First-principles data

Cs2MnI2Br4 (I4/mmm, #139) by HSE06 => theoretical E_gap 0.61 eV